First-principles data

We ran r2SCAN+rVV10 on a T-phase (P42/nmc) HfO2 (101) film with 8 layers of metal ions and vacuum on both sides (bare slab, Miller indices for a 3.6 × 3.6 × 5.2 Å cell) (remark: not checked against measurements) and found that its average net cation charge from Bader analysis in cation layer 1 from the surface, mean of both surfaces is 2.67 e, its average net cation charge from Bader analysis in cation layer 2 from the surface, mean of both surfaces is 2.68 e, its average net cation charge from Bader analysis in cation layer 3 from the surface, mean of both surfaces is 2.68 e and its average net cation charge from Bader analysis in cation layer 4 from the surface, mean of both surfaces is 2.68 e.
When a free-standing (011) film of 8 cation layers cut from polar orthorhombic (Pca21) ZrO2 (polar axis c, with 5 H2O taken up on each face per 38 Å² cell) is calculated with r2SCAN+rVV10 (remark: not checked against measurements), the cation Bader charge averaged over cation layer 1 (layer 1 at the positive polar face) is 2.69 e, the cation Bader charge averaged over cation layer 2 (layer 1 at the positive polar face) is 2.69 e, the cation Bader charge averaged over cation layer 3 (layer 1 at the positive polar face) is 2.68 e, the cation Bader charge averaged over cation layer 4 (layer 1 at the positive polar face) is 2.68 e, the cation Bader charge averaged over cation layer 5 (layer 1 at the positive polar face) is 2.68 e and the cation Bader charge averaged over cation layer 6 (layer 1 at the positive polar face) is 2.68 e.
When a free-standing (001) film of 8 cation layers cut from polar orthorhombic (Pca21) Hf0.5Zr0.5O2 (polar axis c, Hf and Zr in alternate planes, 1×2 cell, with 1 × (O²⁻ added on the positive face and O²⁻ taken off on the negative face) per 53 Å² cell) is calculated with r2SCAN+rVV10 (remark: not checked against measurements), the cation Bader charge averaged over cation layer 1 (layer 1 at the positive polar face) is 2.58 e, the cation Bader charge averaged over cation layer 2 (layer 1 at the positive polar face) is 2.66 e, the cation Bader charge averaged over cation layer 3 (layer 1 at the positive polar face) is 2.67 e, the cation Bader charge averaged over cation layer 4 (layer 1 at the positive polar face) is 2.67 e, the cation Bader charge averaged over cation layer 5 (layer 1 at the positive polar face) is 2.67 e and the cation Bader charge averaged over cation layer 6 (layer 1 at the positive polar face) is 2.67 e.